First-principles data

When Li on Cu's site in Cu2O in Pn-3m is calculated with hybrid DFT (HSE06), the distance from the Li atom to its nearest neighbour, O (charge 0) is 1.79 Å and the displacement of the Li atom from the lattice site (charge 0) is 0.01 Å.

We ran hybrid DFT (HSE06) on Li on Ta's site in B-Ta2O5 in C2/c (remark: this charge state isn't settled) and found that its distance from the Li atom to its nearest neighbour, O (charge -1) is 1.93 Å, its displacement of the Li atom from the lattice site (charge -1) is 0.39 Å, its distance from the Li atom to its nearest neighbour, O (charge -4) is 1.91 Å and its displacement of the Li atom from the lattice site (charge -4) is 0.07 Å.

When Li$_{\mathrm{Ti}}$ in anatase TiO$_{2}$ is calculated with DD-RSH-CAM (remark: this charge state isn't settled), the distance from the Li atom to its nearest neighbour, O (charge -3) is 2.04 Å and the displacement of the Li atom from the lattice site (charge -3) is 0.01 Å.

When Li$_{\mathrm{i}}$ in wurtzite BeO in P6$_{3}$mc is calculated with hybrid DFT (HSE06), the distance from the Li atom to its nearest neighbour, O (charge 0) is 1.79 Å.

We ran DFT (r2SCAN) on Li$_{\mathrm{Zr}}$ in baddeleyite (ZrO$_{2}$) and found that its distance from the Li atom to its nearest neighbour, O (charge +1) is 1.92 Å, its displacement of the Li atom from the lattice site (charge +1) is 0.80 Å, its distance from the Li atom to its nearest neighbour, O (charge 0) is 1.93 Å and its displacement of the Li atom from the lattice site (charge 0) is 0.47 Å.

We ran DFT (r2SCAN) on Li$_{\mathrm{i}}$ in WO$_{3}$ in P2$_{1}$/c and found that its distance from the Li atom to its nearest neighbour, O (charge +1) is 2.09 Å.

We ran DD-RSH-CAM on Li$_{\mathrm{In}}$ in bixbyite In$_{2}$O$_{3}$ in Ia$\bar{3}$ (Wyckoff 24d, CN = 6 (O), d$_{avg}$ = 2.19 Å) (remark: this charge state isn't settled) and found that its distance from the Li atom to its nearest neighbour, O (charge +4) is 1.76 Å, its displacement of the Li atom from the lattice site (charge +4) is 0.79 Å, its distance from the Li atom to its nearest neighbour, O (charge +3) is 1.87 Å, its displacement of the Li atom from the lattice site (charge +3) is 0.73 Å, its distance from the Li atom to its nearest neighbour, O (charge +1) is 2.01 Å and its displacement of the Li atom from the lattice site (charge +1) is 0.45 Å.

When Li$_{\mathrm{Y}}$ in bixbyite Y$_{2}$O$_{3}$ (site 8a, first coordination shell 6 × O, average site–O distance 2.28 Å) is calculated with DFT (r2SCAN) (remark: this charge state isn't settled), the distance from the Li atom to its nearest neighbour, O (charge +2) is 1.97 Å, the displacement of the Li atom from the lattice site (charge +2) is 0.80 Å, the distance from the Li atom to its nearest neighbour, O (charge +1) is 1.96 Å, the displacement of the Li atom from the lattice site (charge +1) is 0.66 Å, the distance from the Li atom to its nearest neighbour, O (charge -1) is 2.06 Å and the displacement of the Li atom from the lattice site (charge -1) is 0.45 Å.

When Li$_{\mathrm{i}}$ in monoclinic HfO$_{2}$ in P2$_{1}$/c is calculated with DD-RSH-CAM (remark: this charge state isn't settled), the distance from the Li atom to its nearest neighbour, O (charge -1) is 1.85 Å.

When Li$_{\mathrm{Si}}$ in Si$_{2}$ON$_{2}$ in Cmc2$_{1}$ is calculated with hybrid DFT (HSE06), the distance from the Li atom to its nearest neighbour, O (charge +3) is 1.78 Å, the displacement of the Li atom from the lattice site (charge +3) is 2.56 Å, the distance from the Li atom to its nearest neighbour, O (charge +1) is 1.80 Å, the displacement of the Li atom from the lattice site (charge +1) is 3.00 Å, the distance from the Li atom to its nearest neighbour, O (charge -1) is 1.71 Å and the displacement of the Li atom from the lattice site (charge -1) is 0.22 Å.

When Li$_{\mathrm{i}}$ in ZnInGaO$_{4}$ in R3m is calculated with hybrid DFT (HSE06), the distance from the Li atom to its nearest neighbour, O (charge +1) is 1.98 Å.

When interstitial Li in rutile SnO2 in P42/mnm is calculated with hybrid DFT (HSE06), the distance from the Li atom to its nearest neighbour, O (charge +1) is 1.84 Å.